First-principles data

## tetragonal As2Pd7Sc [No. 139]
PBEsol results
lowest optical-branch frequency at the BZ center (negative for an imaginary mode): 73.98 1/cm

## Y4AlSe2 [Cmcm]
MACE-MPA-0 (machine-learned potential) results
lowest optical-branch frequency at the BZ center (negative for an imaginary mode): -45.75 1/cm

## tetragonal Pd2RhV2 [No. 139]
PBEsol results
lowest optical-branch frequency at the BZ center (negative for an imaginary mode): 98.40 1/cm

## TiNbNi [Ima2]
PBEsol results
lowest optical-branch frequency at the BZ center (negative for an imaginary mode): 136.5 1/cm

## tetragonal CoPd2 [No. 139]
MEAM (force field) results
lowest optical-branch frequency at the BZ center (negative for an imaginary mode): 158.2 1/cm

## Ti6MoCo5 [Immm]
EAM (force field) results
lowest optical-branch frequency at the BZ center (negative for an imaginary mode): 44.19 1/cm

## tetragonal ClFRb [No. 139]
SevenNet-l3i5 (machine-learned potential) results
lowest optical-branch frequency at the BZ center (negative for an imaginary mode): 46.38 1/cm

## monoclinic KRbS4Sb2 [No. 5]
PBEsol results
lowest optical-branch frequency at the BZ center (negative for an imaginary mode): 42.28 1/cm

## Pt3Ni5 [P4/mmm]
MEAM (force field) results
lowest optical-branch frequency at the BZ center (negative for an imaginary mode): 52.23 1/cm

## monoclinic AsAuSn [No. 5]
PBEsol results
lowest optical-branch frequency at the BZ center (negative for an imaginary mode): 40.05 1/cm

## hexagonal Co3FeNi3 [No. 176]
EAM (force field) results
lowest optical-branch frequency at the BZ center (negative for an imaginary mode): 127.7 1/cm

## monoclinic HfS3Se3Zr2 [No. 8]
PET-OMat-S+D3(BJ) (machine-learned potential) results
lowest optical-branch frequency at the BZ center (negative for an imaginary mode): 58.80 1/cm

## monoclinic NbSi4Ti [No. 12]
PET-OMAD-S (machine-learned potential) results
lowest optical-branch frequency at the BZ center (negative for an imaginary mode): 149.9 1/cm

## tetragonal AlBiNi2Ti2 [No. 122]
MACE-MPA-0 (machine-learned potential) results
lowest optical-branch frequency at the BZ center (negative for an imaginary mode): 79.59 1/cm

## monoclinic Fe6Ni2Pt [No. 12]
PBEsol results
lowest optical-branch frequency at the BZ center (negative for an imaginary mode): 119.7 1/cm

## tetragonal Cu4MnS5 [No. 82]
PBEsol results
lowest optical-branch frequency at the BZ center (negative for an imaginary mode): 71.79 1/cm

## orthorhombic Au2BiSr2 [No. 65]
PBEsol results
lowest optical-branch frequency at the BZ center (negative for an imaginary mode): 47.86 1/cm

## tetragonal AlCoMn2 [No. 99]
PBEsol results
remark: doubtful
lowest optical-branch frequency at the BZ center (negative for an imaginary mode): 213.0 1/cm

## trigonal BiCsHIn [No. 156]
PET-MAD-S 1.6 (machine-learned potential) results
lowest optical-branch frequency at the BZ center (negative for an imaginary mode): 53.76 1/cm

## PtAg2Cu3 [R3m]
PET-OMat-S (machine-learned potential) results
lowest optical-branch frequency at the BZ center (negative for an imaginary mode): 38.48 1/cm

## hexagonal Al3RuTa2 [No. 194]
SevenNet-0 (machine-learned potential) results
lowest optical-branch frequency at the BZ center (negative for an imaginary mode): -28.81 1/cm

## monoclinic AuCuNi3Sn2 [No. 8]
PBEsol results
lowest optical-branch frequency at the BZ center (negative for an imaginary mode): 56.68 1/cm

## rhombohedral Ni3Sn2 [No. 166]
SevenNet-l3i5 (machine-learned potential) results
lowest optical-branch frequency at the BZ center (negative for an imaginary mode): 82.21 1/cm

## orthorhombic Ba2BiKO5 [No. 71]
MACE-MPA-0 (machine-learned potential) results
lowest optical-branch frequency at the BZ center (negative for an imaginary mode): -71.17 1/cm